First-principles data

[rev-vdW-DF2] Ru(CH2CHCHCH2)(CO)3* → Ru(CH2CHCHCH2)(CO)2* + CO* on Ru(0001) with 7.5 CO/nm² preadsorbed, periodic surface cell of 1.59 square nanometres (remark: the saddle has no imaginary mode on a rigid slab): Ru-C distance in the transition state (breaking bond) = 2.51 Å, net Bader charge on the adsorbate in the transition state = -0.94 e, zero-point correction to the forward barrier = -0.01 eV